Calculated properties

When a freestanding 0.74 nm (010) film of orthorhombic Ni2Si (Pnma, no. 62) (at 300 K, for charge transport in the [100] direction in a slab of 4 atomic planes) is calculated with r2SCAN meta-GGA (remark: not checked against measurements), the ballistic conductance per width is 5.86 G₀/nm, the ballistic conductance per cross-sectional area is 0.614 ×10¹⁵ S/m², the ratio to the bulk's ballistic conductance per area is 0.903 and the ratio to the bulk's conductivity (at the same constant relaxation time) is 0.514.

We ran RPBE on rescaled r2SCAN geometries on a free-standing 0.42 nm thick (110) film of PtAl2 (Fm-3m) (2 atomic layers, 300 K, current along [1-10]) (remark: not checked against measurements) and found that its ballistic conductance per width is 5.40 G₀/nm, its ballistic conductance per cross-sectional area is 0.990 ×10¹⁵ S/m², its ratio to the bulk's ballistic conductance per area is 1.14 and its ratio to the bulk's conductivity (at the same constant relaxation time) is 0.773.

We ran r2SCAN meta-GGA on a freestanding 3.1 nm (0001) film of hexagonal Al3Ir (P63/mmc, no. 194) (24 atomic planes, both surfaces ending in Al 1.32 Å above the adjacent Al/Ir plane as cut, [11-20] transport direction, at 300 K) (remark: not checked against measurements; magnetic here, unlike the bulk, perhaps spuriously) and found that its ballistic conductance per width (Fermi level shifted by -0.2 eV) is 11.1 G₀/nm, its ballistic conductance per width (Fermi level shifted by -0.1 eV) is 11.4 G₀/nm, its ballistic conductance per width (Fermi level shifted by +0.1 eV) is 11.1 G₀/nm and its ballistic conductance per width (Fermi level shifted by +0.2 eV) is 11.0 G₀/nm.

When a freestanding 2.23 nm (0001) film of hexagonal Re (P63/mmc, no. 194) (at 300 K, for charge transport in the [1-100] direction in a slab of 10 atomic planes) is calculated with PBEsol + non-self-consistent spin-orbit coupling on rescaled r2SCAN geometries (remark: not checked against measurements), the ballistic conductance per width (Fermi level shifted by -0.2 eV) is 33.3 G₀/nm, the ballistic conductance per width (Fermi level shifted by -0.1 eV) is 31.8 G₀/nm, the ballistic conductance per width (Fermi level shifted by +0.1 eV) is 26.8 G₀/nm and the ballistic conductance per width (Fermi level shifted by +0.2 eV) is 26.0 G₀/nm.

We ran r2SCAN meta-GGA on a freestanding 1.76 nm (100) film of cubic Nb3Al (Pm-3n, no. 223) (13 atomic planes, top and bottom surfaces both Al/Nb-terminated, 300 K, in-plane transport along the more conductive <100> direction) (remark: not checked against measurements; magnetic here, unlike the bulk, perhaps spuriously; functionals differ widely on its moments) and found that its ballistic conductance per width (Fermi level shifted by -0.2 eV) is 9.76 G₀/nm, its ballistic conductance per width (Fermi level shifted by -0.1 eV) is 9.08 G₀/nm, its ballistic conductance per width (Fermi level shifted by +0.1 eV) is 9.60 G₀/nm and its ballistic conductance per width (Fermi level shifted by +0.2 eV) is 9.49 G₀/nm.

When a free-standing 0.7 nm thick (001) film of Pt2Si (I4/mmm) (5 atomic layers, both faces Si-terminated, 300 K, current along [110]) is calculated with PBEsol + non-self-consistent spin-orbit coupling on rescaled r2SCAN geometries (remark: not checked against measurements), the ballistic conductance per width (Fermi level shifted by -0.2 eV) is 4.73 G₀/nm, the ballistic conductance per width (Fermi level shifted by -0.1 eV) is 5.39 G₀/nm, the ballistic conductance per width (Fermi level shifted by +0.1 eV) is 5.78 G₀/nm and the ballistic conductance per width (Fermi level shifted by +0.2 eV) is 5.86 G₀/nm.

When a freestanding 1.24 nm (010) film of orthorhombic TiSi2 (Fddd, no. 70) (a < b < c, 18 atomic layers thick, both surfaces Si-terminated and cut 0.72 Å above the next Ti layer, ordered N adlayer of 4.9 atoms/nm² on the top surface, transport along [100] at 300 K) is calculated with r2SCAN meta-GGA (remark: not checked against measurements; partly reconstructed from the ideal cut), the ballistic conductance per width (Fermi level shifted by -0.2 eV) is 7.65 G₀/nm, the ballistic conductance per width (Fermi level shifted by -0.1 eV) is 7.31 G₀/nm, the ballistic conductance per width (Fermi level shifted by +0.1 eV) is 6.77 G₀/nm and the ballistic conductance per width (Fermi level shifted by +0.2 eV) is 7.05 G₀/nm.

When a freestanding 1.7 nm (110) film of cubic AuAl2 (Fm-3m, no. 225) (at 300 K, for charge transport in the [001] direction in a slab of 8 atomic planes) is calculated with r2SCAN meta-GGA (remark: not checked against measurements), the ballistic conductance per width is 13.7 G₀/nm, the ballistic conductance per cross-sectional area is 0.624 ×10¹⁵ S/m², the ratio to the bulk's ballistic conductance per area is 0.851 and the ratio to the bulk's conductivity (at the same constant relaxation time) is 0.619.

When a freestanding 1.13 nm (111) film of cubic Pt (Fm-3m, no. 225) (5 atomic planes, ordered array of 7.5 H adatoms per nm² on the upper surface, at 300 K, current flow in the [10-1] direction) is calculated with DFT (PBEsol) (remark: not checked against measurements), the ballistic conductance per width is 25.0 G₀/nm, the ballistic conductance per cross-sectional area is 1.71 ×10¹⁵ S/m², the ratio to the bulk's ballistic conductance per area is 0.802, the ratio to the bulk's conductivity (at the same constant relaxation time) is 0.517 and the ratio to the clean film's ballistic conductance (along the same crystal direction) is 0.869.

When a freestanding 0.44 nm (100) film of cubic TaN (Fm-3m, no. 225) (at 300 K, for charge transport in the [001] direction in a slab of 2 atomic planes) is calculated with RPBE on rescaled r2SCAN geometries (remark: not checked against measurements), the ballistic conductance per width is 8.77 G₀/nm, the ballistic conductance per cross-sectional area is 1.53 ×10¹⁵ S/m², the ratio to the bulk's ballistic conductance per area is 1.05 and the ratio to the bulk's conductivity (at the same constant relaxation time) is 0.874.

When a freestanding 1.48 nm (11-20) film of trigonal Pd2Al3 (P-3m1, no. 164) (at 300 K, for charge transport in the [0001] direction in a slab of 7 atomic planes) is calculated with PBEsol on rescaled r2SCAN geometries (remark: not checked against measurements), the ballistic conductance per width (Fermi level shifted by -0.2 eV) is 10.3 G₀/nm, the ballistic conductance per width (Fermi level shifted by -0.1 eV) is 10.4 G₀/nm, the ballistic conductance per width (Fermi level shifted by +0.1 eV) is 10.0 G₀/nm and the ballistic conductance per width (Fermi level shifted by +0.2 eV) is 9.79 G₀/nm.

We ran r2SCAN meta-GGA on a freestanding 0.68 nm (11-20) film of hexagonal Ru (P63/mmc, no. 194) (5 atomic planes, ordered array of 5 O adatoms per nm² on the upper surface, at 300 K, current flow in the [1-100] direction) (remark: not checked against measurements; magnetic here, unlike the bulk, perhaps spuriously; functionals differ widely on its moments) and found that its ballistic conductance per width (Fermi level shifted by -0.2 eV) is 4.36 G₀/nm, its ballistic conductance per width (Fermi level shifted by -0.1 eV) is 4.06 G₀/nm, its ballistic conductance per width (Fermi level shifted by +0.1 eV) is 4.56 G₀/nm and its ballistic conductance per width (Fermi level shifted by +0.2 eV) is 4.08 G₀/nm.

When a free-standing 0.62 nm thick (110) film of OsSi (Pm-3m) (3 atomic layers, 300 K, current along [1-10]) is calculated with PBEsol on rescaled r2SCAN geometries (remark: not checked against measurements), the ballistic conductance per width is 6.60 G₀/nm, the ballistic conductance per cross-sectional area is 0.820 ×10¹⁵ S/m², the ratio to the bulk's ballistic conductance per area is 1.74 and the ratio to the bulk's conductivity (at the same constant relaxation time) is 1.09.

We ran r2SCAN meta-GGA on a free-standing 0.65 nm thick (11-20) film of MoP (P-6m2) (4 atomic layers, with 5.6 H atoms/nm² adsorbed in an ordered layer on the top face, 300 K, current along [0001]) (remark: not checked against measurements; magnetic here, unlike the bulk, perhaps spuriously; functionals differ widely on its moments) and found that its ballistic conductance per width is 3.91 G₀/nm, its ballistic conductance per cross-sectional area is 0.468 ×10¹⁵ S/m², its ratio to the bulk's ballistic conductance per area is 0.637, its ratio to the bulk's conductivity (at the same constant relaxation time) is 0.365, its share of the ballistic conductance in the majority spin channel is 50 % and its ratio to the clean film's ballistic conductance (along the same crystal direction) is 0.837.

We ran r2SCAN meta-GGA on a freestanding 0.68 nm (100) film of cubic HfN (Fm-3m, no. 225) (at 300 K, for charge transport in the [001] direction in a slab of 3 atomic planes) (remark: not checked against measurements) and found that its ballistic conductance per width is 7.39 G₀/nm, its ballistic conductance per cross-sectional area is 0.847 ×10¹⁵ S/m², its ratio to the bulk's ballistic conductance per area is 0.791 and its ratio to the bulk's conductivity (at the same constant relaxation time) is 0.671.

We ran PBEsol on rescaled r2SCAN geometries on a freestanding 0.93 nm (0001) film of hexagonal Ti (P63/mmc, no. 194) (at 300 K, for charge transport in the [1-100] direction in a slab of 4 atomic planes) (remark: not checked against measurements; the relaxation wasn't fully converged; functionals differ widely on its moments) and found that its ballistic conductance per width is 11.8 G₀/nm, its ballistic conductance per cross-sectional area is 1.00 ×10¹⁵ S/m², its ratio to the bulk's ballistic conductance per area is 1.59, its ratio to the bulk's conductivity (at the same constant relaxation time) is 1.25 and its share of the ballistic conductance in the majority spin channel is 42 %.

We ran PBEsol on rescaled r2SCAN geometries on a freestanding 1.11 nm (001) film of orthorhombic NiSi (Pnma, no. 62) (16-atomic-layer slab, both surfaces Si-terminated, unrelaxed spacing of 0.59 Å to the subsurface Ni layer, ordered O adlayer (5.9 atoms/nm²) on the top surface, T = 300 K, transport along [010]) (remark: not checked against measurements) and found that its ballistic conductance per width is 5.84 G₀/nm, its ballistic conductance per cross-sectional area is 0.407 ×10¹⁵ S/m², its ratio to the bulk's ballistic conductance per area is 0.705, its ratio to the bulk's conductivity (at the same constant relaxation time) is 0.593 and its ratio to the clean film's ballistic conductance (along the same crystal direction) is 0.770.

When a freestanding 0.44 nm (10-10) film of trigonal Ta2N (P-3m1, no. 164) (5 atomic planes, both surfaces truncated at the Ta plane 0.89 Å above the next Ta plane, current in the [0001] direction at 300 K) is calculated with PBEsol on rescaled r2SCAN geometries (remark: not checked against measurements), the ballistic conductance per width is 5.80 G₀/nm, the ballistic conductance per cross-sectional area is 1.02 ×10¹⁵ S/m², the ratio to the bulk's ballistic conductance per area is 1.12 and the ratio to the bulk's conductivity (at the same constant relaxation time) is 0.385.

We ran PBEsol on rescaled r2SCAN geometries on a free-standing 3.02 nm thick (111) film of ScAl (Pm-3m) (31 atomic layers, both faces Al-terminated, 300 K, current along [1-21]) (remark: not checked against measurements) and found that its ballistic conductance per width is 9.31 G₀/nm, its ballistic conductance per cross-sectional area is 0.241 ×10¹⁵ S/m², its ratio to the bulk's ballistic conductance per area is 0.638 and its ratio to the bulk's conductivity (at the same constant relaxation time) is 0.432.

When a freestanding 0.71 nm (0001) film of hexagonal WC (P-6m2, no. 187) (5 atomic layers thick, W-terminated top and bottom, top side covered with 6.8 ordered Cl adatoms per nm², current in the [1-100] direction at 300 K) is calculated with r2SCAN meta-GGA (remark: not checked against measurements; the adsorbed atoms are so close that they probably repel and overlap), the ballistic conductance per width is 5.07 G₀/nm, the ballistic conductance per cross-sectional area is 0.553 ×10¹⁵ S/m², the ratio to the bulk's ballistic conductance per area is 2.09, the ratio to the bulk's conductivity (at the same constant relaxation time) is 1.32 and the ratio to the clean film's ballistic conductance (along the same crystal direction) is 1.08.

We ran r2SCAN meta-GGA on a freestanding 0.73 nm (100) film of cubic PtAl (P213, no. 198) (6 atomic layers, Al/Pt termination on both surfaces, each cut 0.92 Å above the next Al/Pt layer, ordered F adlayer on the top surface at 4.2 atoms/nm², T = 300 K, transport along the higher-conductance in-plane <100> direction) (remark: not checked against measurements) and found that its ballistic conductance per width (Fermi level shifted by -0.2 eV) is 3.41 G₀/nm, its ballistic conductance per width (Fermi level shifted by -0.1 eV) is 3.36 G₀/nm, its ballistic conductance per width (Fermi level shifted by +0.1 eV) is 3.59 G₀/nm and its ballistic conductance per width (Fermi level shifted by +0.2 eV) is 3.99 G₀/nm.

When a freestanding 1.27 nm (110) film of tetragonal Al3Zr (I4/mmm, no. 139) (D0₂₃ structure, 9 atomic layers, Al-terminated on both faces, 300 K, current along [1-1-1]) is calculated with PBEsol + non-self-consistent spin-orbit coupling on rescaled r2SCAN geometries (remark: not checked against measurements), the ballistic conductance per width is 4.91 G₀/nm, the ballistic conductance per cross-sectional area is 0.300 ×10¹⁵ S/m², the ratio to the bulk's ballistic conductance per area is 0.952 and the ratio to the bulk's conductivity (at the same constant relaxation time) is 0.822.

We ran PBEsol on rescaled r2SCAN geometries on a freestanding 0.85 nm (01-12) film of trigonal Pt2Al3 (P-3m1, no. 164) (at 300 K, for charge transport in the [2-1-10] direction in a slab of 12 atomic planes) (remark: not checked against measurements) and found that its ballistic conductance per width is 6.08 G₀/nm, its ballistic conductance per cross-sectional area is 0.558 ×10¹⁵ S/m², its ratio to the bulk's ballistic conductance per area is 1.15 and its ratio to the bulk's conductivity (at the same constant relaxation time) is 0.752.

We ran PBEsol + non-self-consistent spin-orbit coupling on rescaled r2SCAN geometries on a free-standing 1.09 nm thick (112) film of NbP (I41md) (10 atomic layers, unlike faces with the top one Nb-terminated, with 3.4 Cl atoms/nm² adsorbed in an ordered layer on the top face, 300 K, current along [11-1]) (remark: not checked against measurements; functionals differ widely on its moments) and found that its ballistic conductance per width (Fermi level shifted by -0.2 eV) is 1.96 G₀/nm, its ballistic conductance per width (Fermi level shifted by -0.1 eV) is 2.24 G₀/nm, its ballistic conductance per width (Fermi level shifted by +0.1 eV) is 2.76 G₀/nm and its ballistic conductance per width (Fermi level shifted by +0.2 eV) is 2.62 G₀/nm.